First-principles data

HSE06 hybrid DFT predicts that an O atom (bonded to 1 H at 0.97 Å, 1 Zn at 1.96 Å and 1 Hf at 2.18 Å; bonded to the added H; 0.7 Å into the amorphous InGaZn4O7 from the interface) at an O vacancy with added 2 H (charge +4; 2.0 Å into the amorphous InGaZn4O7 from the interface) in a stack of amorphous InGaZn4O7 with an amorphous HfO2 overlayer (remark: one small model of the interface; includes a wider rearrangement of the stack; the passivant doesn't stay bonded at the defect) has an IAO-derived net atomic charge q(O) in the ground state of -0.95 e.
HSE06 hybrid DFT gives an O atom (bonded to 4 Hf at 2.16 to 2.30 Å; 3.1 Å from the defect's centre; 5.2 Å into the monoclinic HfO2 from the interface) at interstitial H (charge +1; 5.6 Å into the monoclinic HfO2 from the interface) in a stack of monoclinic HfO2(001)/amorphous SiO2 stack (remark: one small model of the interface) an IAO-derived net atomic charge q(O) in the ground state of -0.80 e.
HSE06 hybrid DFT predicts that an O atom (bonded to 2 Zn at 1.97 to 2.05 Å and 2 In at 2.15 to 2.30 Å; 2.7 Å from the defect's centre; 6.9 Å into the amorphous InGaZnO4 from the interface) at an O vacancy with added F (charge +1; 6.0 Å into the amorphous InGaZnO4 from the interface) in a stack of amorphous InGaZnO4 with an amorphous Al2O3 overlayer (remark: one small model of the interface; includes a wider rearrangement of the stack) has an IAO-derived net atomic charge q(O) in the ground state of -1.09 e.